Calculated properties

According to DD-PBE0 on HSE06 geometries, Au on Ge's site in rutile GeO2 (P42/mnm) (charge 0, spin 1/2, about C2h symmetry, nucleus: Ge with 6 O at 1.82 to 1.93 Å, 2.94 Å from the atom with the most spin, mean of 2 alike) (remark: the isotropic part lacks core polarization) has an isotropic ⁷³Ge hyperfine constant of 6.45 MHz and a ⁷³Ge anisotropic hf coupling A_aniso (A∥ = A_iso + 2A_aniso) of -0.16 MHz.

According to r2SCAN on HSE06 geometries, a nearest-neighbor C(Ge)–Bi(Ge) pair in diamond-cubic Ge (at the measured lattice, charge 0, spin 1/2, about C3v symmetry, nucleus: Ge with 4 Ge at 2.45 to 2.46 Å, 5.88 Å from the atom with the most spin, mean of 3 alike) (remark: the isotropic part lacks core polarization) has an isotropic ⁷³Ge hyperfine constant of -8.65 MHz and a ⁷³Ge anisotropic hf coupling A_aniso (A∥ = A_iso + 2A_aniso) of -0.42 MHz.